Computed values

1. NaCa3IrO6 [R-3c], 193Ir Mössbauer spectrum: r²SCAN Ir quadrupole splitting 3.84 mm/s, iridium electric field gradient (V<sub>zz</sub>) 24.6 ×10²¹ V/m², EFG asymmetry parameter η at the Ir site 0.24
2. YIr<sub>2</sub>Al<sub>3</sub> [P6/mmm], 193Ir Mössbauer spectroscopy: r²SCAN Ir quadrupole splitting 1.85 mm/s, iridium electric field gradient (V<sub>zz</sub>) 12.0 ×10²¹ V/m², EFG asymmetry parameter η at the Ir site 0.00